Compound	System	Method	Remark	Result
the aqueous cleavage of the Si-Si bond of SiF3-SiH(SiH3)2 (a cluster model of silicon) by HF2⁻	3 further explicit waters, etchant at 1 mol/L, associative path	r2SCAN-D4/SMD//B3LYP-D4	this method missed its lab check	Gibbs energy barrier at 25 °C (largest rise from the reactants or any minimum reached first) 39.6 kJ/mol; log10 of the Eyring rate per bond in s⁻¹ (25 °C, 1 mol/L of etchant) 5.9
alpha-AlF₃ (01-12) slab with one surplus AlF₃ formula unit on the surface	reaction Al* + 3 F* + 2 CH3CN(g) → AlF3(CH3CN)2(g) at the added Al atom (originally bonded to 5 F), surface area of 1.92 nm² per cell	rev-vdW-DF2//r2SCAN+rVV10	not checked against measurements	overall reaction energy per atom removed 1.13 eV
amorphous multicomponent oxide with In, Ga and Zn cations in a mole ratio of 2:1:2	metal with a share of the trapped electrons at interstitial H (charge -1; with two electrons trapped on metals)	DFT (r2SCAN)	such values missed their lab check; a learned potential made the glass; most sites may ionize in a larger cell; most sites include a lasting rearrangement of the glass; most sites are probably less stable than at charge +1	size of the quadrupole coupling C_Q of ⁶⁷Zn (mean over 13 sites where that is Zn) 20.9 MHz; size of the quadrupole coupling C_Q of ⁶⁷Zn (lowest of 13 sites where that is Zn) 11.4 MHz; size of the quadrupole coupling C_Q of ⁶⁷Zn (highest of 13 sites where that is Zn) 31.6 MHz; scatter (1σ) of the size of the quadrupole coupling C_Q of ⁶⁷Zn (over 13 sites where that is Zn) 6.1 MHz
short-circuited RuO₂(100)/Hf₀.₅Zr₀.₅O₂(001)/RuO₂(100) capacitor with a polar Pca2_1 film and O-terminated electrodes	8 cation planes thick, ordered alloy, rutile RuO2 strained to fit the film, abrupt single-domain model, polarization counted from cubic fluorite, with 1/2 N added for each outermost cation at its top interface, polarized toward the top interface, planes counted from the interface that the polarization points away from	r2SCAN+rVV10	not checked against measurements	mean cation Bader charge in cation plane 7 2.66 e; mean cation Bader charge in cation plane 8 2.63 e